Crystal; Symmetry; System; Functional; Remark; Result
ThSi2-type BaGe2; -; cell and coordinates from the r²SCAN meta-GGA; r2SCAN + Boltzmann transport with a constant relaxation time; this method missed its lab check on Hall coefficients for a constant mean free path; "normal Hall coefficient at 295 K (low field along a, negative for n-type conduction) 7.34 ×10⁻¹⁰ m³/C; low-field ordinary Hall coeff. (295 K, B ∥ c, n-type negative) 4.39 ×10⁻¹⁰ m³/C; ordinary ⟨RH⟩ (295 K, B → 0, orientation average) 6.36 ×10⁻¹⁰ m³/C"
α′-Ag3In; -; cell and coordinates from the r²SCAN meta-GGA; r2SCAN + Boltzmann transport with a constant relaxation time; this method missed its lab check on Hall coefficients for a constant mean free path; low-field ordinary Hall constant at 295 K (positive if hole-like) -0.222 ×10⁻¹⁰ m³/C
YRh2Si2; No. 139; cell and coordinates from the r²SCAN meta-GGA; HSE06 + Boltzmann transport with a constant relaxation time; the same calculation in r2SCAN missed its lab check on Hall coefficients for a constant mean free path; "normal Hall coefficient at 295 K (low field along a, negative for n-type conduction) 6.67 ×10⁻¹⁰ m³/C; low-field ordinary Hall coeff. (295 K, B ∥ c, n-type negative) 6.21 ×10⁻¹⁰ m³/C; ordinary ⟨RH⟩ (295 K, B → 0, orientation average) 6.51 ×10⁻¹⁰ m³/C"
LaRh3; No. 194; cell and coordinates from the r²SCAN meta-GGA; PBEsol + Boltzmann transport with a constant mean free path; the same calculation in r2SCAN missed its lab check; "normal Hall coefficient at 295 K (low field along a, negative for n-type conduction) -2.46 ×10⁻¹⁰ m³/C; low-field ordinary Hall coeff. (295 K, B ∥ c, n-type negative) 2.68 ×10⁻¹⁰ m³/C; ordinary ⟨RH⟩ (295 K, B → 0, orientation average) -0.745 ×10⁻¹⁰ m³/C"
Ru2P; No. 62; r²SCAN meta-GGA geometry, axes labelled c, a, b from longest to shortest; HSE06 + Boltzmann transport with a constant relaxation time; "the same calculation in r2SCAN missed its lab check on Hall coefficients for a constant mean free path; a component's sign depends on the scattering that is assumed"; "normal Hall coefficient at 295 K (low field along a, negative for n-type conduction) -3.97 ×10⁻¹⁰ m³/C; weak-field ordinary Hall coefficient at 295 K with the magnetic field along the b axis -0.515 ×10⁻¹⁰ m³/C; low-field ordinary Hall coeff. (295 K, B ∥ c, n-type negative) -8.39 ×10⁻¹⁰ m³/C; ordinary ⟨RH⟩ (295 K, B → 0, orientation average) -4.29 ×10⁻¹⁰ m³/C"
TaTe4; No. 124; cell and coordinates from the r²SCAN meta-GGA; PBEsol + Boltzmann transport with a constant mean free path; "the same calculation in r2SCAN missed its lab check; without dispersion, so weakly bound layers or chains may lie too far apart; so anisotropic that a polycrystal's value can lie far from the mean"; "normal Hall coefficient at 295 K (low field along a, negative for n-type conduction) -6.97 ×10⁻¹⁰ m³/C; low-field ordinary Hall coeff. (295 K, B ∥ c, n-type negative) -28.2 ×10⁻¹⁰ m³/C; ordinary ⟨RH⟩ (295 K, B → 0, orientation average) -14.1 ×10⁻¹⁰ m³/C"
ZrIr3B4; No. 176; cell and coordinates from the r²SCAN meta-GGA; PBEsol + Boltzmann transport with a constant mean free path; "the same calculation in r2SCAN missed its lab check; so anisotropic that a polycrystal's value can lie far from the mean"; "normal Hall coefficient at 295 K (low field along a, negative for n-type conduction) -4.43 ×10⁻¹⁰ m³/C; low-field ordinary Hall coeff. (295 K, B ∥ c, n-type negative) 5.22 ×10⁻¹⁰ m³/C; ordinary ⟨RH⟩ (295 K, B → 0, orientation average) -1.21 ×10⁻¹⁰ m³/C"
hexagonal BaTiS3; No. 194; cell and coordinates from the r²SCAN meta-GGA; r2SCAN with spin–orbit coupling + Boltzmann transport with a constant relaxation time; "the same calculation in r2SCAN missed its lab check on Hall coefficients for a constant mean free path; its Fermi surface is small, so slight doping could change this greatly; it has a gap, or nearly one, in some functional, so may be no metal; a component's sign depends on the scattering that is assumed; may not be converged"; "normal Hall coefficient at 295 K (low field along a, negative for n-type conduction) -252 ×10⁻¹⁰ m³/C; low-field ordinary Hall coeff. (295 K, B ∥ c, n-type negative) -104 ×10⁻¹⁰ m³/C; ordinary ⟨RH⟩ (295 K, B → 0, orientation average) -203 ×10⁻¹⁰ m³/C"